DFT results

* ordered Sn0.75Ge0.25O in R3: SCAN0 (remark: doubtful: it includes the strain energy of another functional's geometry) energy of mixing from SnO and GeO in the P213 structure -4.535 meV/atom
* ordered Sn0.5Ge0.5O in P21: rev-vdW-DF2 energy of mixing from SnO and GeO in the P213 structure -7.158 meV/atom